{"compound": "tetragonal CoRh4(110)", "space_group": "I4/m, tetragonal", "system": "4.2-Å-thick slab", "method": "HSE06", "remark": "doubtful: it includes the strain energy of another functional's geometry", "surface energy [J/m2]": 2.18}
{"compound": "orthorhombic Au4In3MgSr2", "space_group": "C222, orthorhombic", "system": "platinum incorporated on the gold sublattice (site 1 of 3), substitution level 1/12", "method": "mBEEF", "density of states within about 0.4 eV of the Fermi level [states/eV per atom]": 0.462}